First-principles data

Q: What does PBEsol give for LuCu2Si2 (1 0 0) in I4/mmm, no. 139 (3.9 Å thick layer)?
A: The electronic DOS in a window of about ±0.2 eV centered on the Fermi energy is 0.295 states/eV per atom.

Q: What does HSE06 give for a V_N[0] center in antiperovskite Ca3TlN (40-atom supercell)?
A: The electronic DOS in a window of about ±0.4 eV centered on the Fermi energy is 0.550 states/eV per atom.

Task: estimate the AM05 result for MgGa5O8 in F-43m, no. 216 (remark: doubtful: it includes the strain energy of another functional's geometry).
Answer: formation energy per atom -1.91 eV per atom

Task: estimate the HSE06 result for a neutral N interstitial in Ba4In2O in P21/m (28-atom cell).
Answer: electronic DOS in a window of about ±0.4 eV centered on the Fermi energy 0.534 states/eV per atom

Task: estimate the mBEEF result for Mg3Y3Pd2Au (10-10) in P-62m, no. 189 (19.3 Å thick layer) (remark: doubtful: it includes the strain energy of another functional's geometry).
Answer: E_surf 1.18 J m-2

Task: estimate the PBEsol+D3 result for an Au_In center in β-InSe (1/16 substitution) (remark: doubtful: it includes the strain energy of another functional's geometry).
Answer: substitution energy E_sub 1.83 eV

Task: estimate the LDA result for Ca3VN3 (0 0 1) in Cmcm, no. 63 (7.5 Å thick layer).
Answer: VBM depth below vacuum 2.37 eV

Task: estimate the r2SCAN+D3(BJ)-ATM+SOC result for the (001) surface of Nb2VC2 in C2/m (22.1 Å film).
Answer: electronic DOS in a window of about ±0.2 eV centered on the Fermi energy 0.495 states/eV per atom

Q: What does HSE06 give for a neutral Ca interstitial in Ba3CaTe4 in Cmmm (32-atom cell, from the pure elements) (remark: doubtful: it includes the strain energy of another functional's geometry)?
A: The E_f is 2.29 eV.

Q: What does LDA give for Hf6ZrC3N4 in C2/m, no. 12?
A: The electronic DOS in a window of about ±0.4 eV centered on the Fermi energy is 0.206 states/eV per atom.

Q: What does PBEsol+DMFT give for a (001)-cut slab of Sc2NiAl4Si2 (thickness t ≈ 9 Å (ordered-cell indices), Lu substitution at the outermost Sc sites)?
A: The long-time d-shell moment in the paramagnet (maximum over sites) is 0.012 Bohr magnetons, the largest instantaneous d-shell moment m_inst is 0.936 Bohr magnetons and the quasiparticle mass renormalisation is 1.010.

Q: What does PET-OMAD-S (machine-learned potential) give for a Mg_In center (site 3 of 3) in ordered In0.375Ga0.625P0.25As0.75 in P1, no. 1 (1/6 substitution)?
A: The substitution energy E_sub is -0.12 eV.